MnRh5Ir2 [I4/mmm] was studied in DFT (r2SCAN), where its volume equals 13.9 Å³/atom.
BaNi2As4 [Immm, No. 71] was studied in DFT (r2SCAN), where its volume equals 21.1 Å³/atom.
KBeAs [Pnma, No. 62] was studied in DFT (r2SCAN), where its volume equals 24.4 Å³/atom.
Y4Bi3 [I-43d, No. 220] was studied in r²SCAN+rVV10, where its volume equals 29.3 Å³/atom.